Calculated properties

nickel silicide NiSi (Pmmn, No. 59), with the a axis shorter than b
functional: TASK
remark: not checked against measurements
spin-summed Fermi surface area: 21.9 Å⁻²
average carrier speed at the Fermi level: 7.48 ×10⁵ m/s
N(EF): 0.233 states/(eV atom)

methyl-terminated OSG (SiCOH) with Me/Si = 1.0 (Si22C22O33H66 cell), one CO2 molecule, at one cell's bottleneck, centred 2.23 Å from the nearest atom of the undisturbed glass, closest contact O to H 2.40 Å
functional: r2SCAN+rVV10
remark: not checked against measurements; the glass is a bond-switching model; one of the path's saddles is unconfirmed, so the barrier may be too low
permeation activation energy EP (maximum along the most favorable pathway through the glass, measured from the free gas): -0.08 eV
migration energy Em (deepest site to the peak of the lowest-barrier path across the glass): 0.33 eV
zero-point energy (ZPE) correction to the energy barrier for permeation: 0.02 eV